DFT results

When an isolated Pd adatom on W(110) is calculated with DFT-PBEsol (remark: the same calculation in r2SCAN+rVV10 missed its lab check on metal adatoms), the adatom binding energy relative to the free atom (negative = bound) is -5.079 eV.